First-principles data

## RuAl (ruthenium monoaluminide) (Pm-3m, no. 221), rearranged defect that replaces one Al with O
RPBE + defect scattering theory results
remark: not checked against measurements; it's magnetic in only some functionals
specific residual resistivity (dilute limit): 16.0 μΩ cm per at.%